DFT results

formula; space group; theory; remark; ω_max(Γ) [cm^-1]
Sc2BiSbO8; Cmmm, No. 65; SevenNet-0 (machine-learned potential); without LO-TO splitting; 688
GaAl2BN4; P2/m; PET-OMat-S (machine-learned potential); without LO-TO splitting; 767
La2MnPd3P4; P-4m2, No. 115; SevenNet-0 (machine-learned potential); "not the ground state; without LO-TO splitting"; 270
ordered PbCdSe0.5Te1.5; I4/mmm, No. 139; PET-MAD-S 1.6 (machine-learned potential); without LO-TO splitting; 120
Ga4AlAs3Sb2; Imm2; SevenNet-0+D3(BJ) (machine-learned potential); without LO-TO splitting; 315
AcCuTeO6; P312, No. 149; SevenNet-l3i5 (machine-learned potential); without LO-TO splitting; 646
Co2Pt2Ni3; Cmmm, No. 65; EAM (force field); without LO-TO splitting; 339
AgAuBi8; C222, No. 21; MACE-MPA-0 (machine-learned potential); without LO-TO splitting; 99
Co2Cu4AgPt; Pmm2, No. 25; MACE-MPA-0 (machine-learned potential); without LO-TO splitting; 222
Hf2NbMo3; R-3m, No. 166; hybrid DFT (HSE06); without LO-TO splitting; 326
C10H6Br6N2O2; P-1, No. 2; SevenNet-0+D3(BJ) (machine-learned potential); "doubtful: it relaxed to a cell whose proportions differ from the given one's by over 8%; without LO-TO splitting"; 3372
Nb2VMo; P4/mmm, No. 123; MACE-MPA-0 (machine-learned potential); without LO-TO splitting; 238